Q: What does r2SCAN give for TaNi5 (P-62m) (-3% uniaxial strain along [0001]) (remark: doubtful: the average over energy may be far from the value at the Fermi level itself, and can even change the other way)?
A: The density of states within about 0.2 eV of the Fermi energy is 0.715 states/eV per atom.

Task: estimate the mBEEF result for VWRhNi (Pmmm).
Answer: density of states within about 0.2 eV of the Fermi energy 0.572 states/eV per atom and avg. Fermi velocity v$_{F}$ 4.922 10⁵ m/s

Q: What does PBEsol give for WPt$_{2}$ (I4/mmm) (remark: doubtful: the average over energy may be far from the value at the Fermi level itself, and can even change the other way)?
A: The density of states within about 0.2 eV of the Fermi energy is 0.544 states/eV per atom.

Q: What does HSE06 give for LaAu2Sn2 (I4/mmm) (on the lattice of LaAu2Ge2)?
A: The density of states within about 0.2 eV of the Fermi energy is 0.207 states/eV per atom.